Simulation summary

formula; symmetry; case; method; remark; result
Mo3Sb; Pm-3n; +2% biaxial strain in the (001) plane; DFT (PBEsol); -; "DOS near EF (about ±0.2 eV) 0.721 states/eV per atom; E(ε) − E(0) 17.06 meV/atom; half-trace of the in-plane stress tensor (compression negative) 8.274 GPa"
ZnGeH6; R-3; -; HSE06 hybrid DFT; -; DOS near EF (about ±0.2 eV) 0.089 states/eV per atom
Zr4TiC2Se; P-6m2; -; DFT (PBEsol); -; "DOS near EF (about ±0.2 eV) 0.444 states/eV per atom; polycrystalline shear modulus in the Voigt-Reuss-Hill approximation 90.31 GPa; Young's modulus E in the Hill approximation 222.0 GPa; C11 268.3 GPa; C12 75.79 GPa; C13 77.17 GPa"
Co2RuSi3Ti3; Amm2; -; r2SCAN meta-GGA; doubtful: the average over energy may be far from the value at the Fermi level itself, and can even change the other way; DOS near EF (about ±0.2 eV) 0.559 states/eV per atom
AlCoPtRu; F-43m; -; HSE06 hybrid DFT; -; "DOS near EF (about ±0.2 eV) 0.380 states/eV per atom; spin polarisation in the vicinity of the Fermi level -26.78 %; largest on-site spin moment 1.906 μ_B"
C5Si3Zr2; I-4m2; -; rMS-RPBEl; -; DOS near EF (about ±0.2 eV) 0.092 states/eV per atom
AlMo; C2/m; -; optPBE-vdW; -; DOS near EF (about ±0.2 eV) 0.629 states/eV per atom
PtCo4Pd; P3m1; -; DFT (PBEsol); -; "DOS near EF (about ±0.2 eV) 0.831 states/eV per atom; spin polarisation in the vicinity of the Fermi level -56.94 %; largest on-site spin moment 1.799 μ_B"
LaAgPb; P63mc; -; AM05; -; DOS near EF (about ±0.2 eV) 0.186 states/eV per atom
NiPt2Rh3; P3m1; -; DFT (PBEsol); not the ground state; "DOS near EF (about ±0.2 eV) 1.868 states/eV per atom; spin polarisation in the vicinity of the Fermi level -4.61 %; largest on-site spin moment 0.727 μ_B"
CoIn4Mn3; P4/mmm; -; SOGGA; -; "DOS near EF (about ±0.2 eV) 0.644 states/eV per atom; spin polarisation in the vicinity of the Fermi level -18.92 %; largest on-site spin moment 2.907 μ_B; magnetocrystalline anisotropy per atom (positive favours an easy axis over an easy plane) 0.213 meV/atom; MCA energy density (+ easy axis, − easy plane) 2.161 MJ/m³; orbital contribution to the magnetic moment of the most magnetic element 0.019 μ_B"
BIn4P5; R3m; -; optB88-vdW; -; DOS near EF (about ±0.2 eV) 0.033 states/eV per atom
Ag2AuSe2; C2/m; using the AuAg2S2 cell parameters; HSE06 hybrid DFT; -; DOS near EF (about ±0.2 eV) 0.314 states/eV per atom
As3BIn4Sb2; R3m; -; HSE06 hybrid DFT; -; DOS near EF (about ±0.2 eV) 0.082 states/eV per atom
Ni3Sb; P63/mmc; -; LDA (VWN); -; DOS near EF (about ±0.2 eV) 0.761 states/eV per atom
AlCd2Ga3In2; C2/m; -; r2SCAN meta-GGA; -; DOS near EF (about ±0.2 eV) 0.364 states/eV per atom
PtAg3; Pm-3m; -; HSE12+SOC; -; "DOS near EF (about ±0.2 eV) 0.220 states/eV per atom; average Fermi velocity 10.41 10⁵ m/s; E − E(I4/mmm) -5.59 meV/atom"
NbTaW2; Pmmm; -; SG4; -; "DOS near EF (about ±0.2 eV) 0.710 states/eV per atom; average Fermi velocity 6.644 10⁵ m/s"
AgGd2Zn; P4/mmm; -1% biaxial strain parallel to (001); r2SCAN meta-GGA; -; "DOS near EF (about ±0.2 eV) 0.735 states/eV per atom; average Fermi velocity 3.417 10⁵ m/s; spin polarisation in the vicinity of the Fermi level 17.71 %; largest on-site spin moment 6.956 μ_B; E(ε) − E(0) 1.495 meV/atom; half-trace of the in-plane stress tensor (compression negative) -0.799 GPa"
Nb2RuCo3; R-3m; -1.5% biaxial strain in the (0001) plane; rMS-RPBEl; -; DOS near EF (about ±0.2 eV) 1.408 states/eV per atom
CuSr5; P4/mmm; -; HSE06 hybrid DFT; -; DOS near EF (about ±0.2 eV) 0.988 states/eV per atom
chromium(II) sulfide (CrS); P63/mmc; -; DFT (PBEsol); not the ground state; "DOS near EF (about ±0.2 eV) 0.731 states/eV per atom; average Fermi velocity 3.170 10⁵ m/s; spin polarisation in the vicinity of the Fermi level -0.66 %; polycrystalline shear modulus in the Voigt-Reuss-Hill approximation 75.92 GPa; Young's modulus E in the Hill approximation 178.7 GPa; C11 153.5 GPa"
NbWGe; P4/nmm; -; r2SCAN meta-GGA; -; DOS near EF (about ±0.2 eV) 0.652 states/eV per atom
InNi3; Pm-3m; sheared by +3.6% between the [110] and [001] axes; TPSS; -; "DOS near EF (about ±0.2 eV) 0.876 states/eV per atom; average Fermi velocity 2.576 10⁵ m/s; spin polarisation in the vicinity of the Fermi level -58.33 %; largest on-site spin moment 0.279 μ_B; E(ε) − E(0) 5.687 meV/atom; shear component of the stress tensor 4.017 GPa"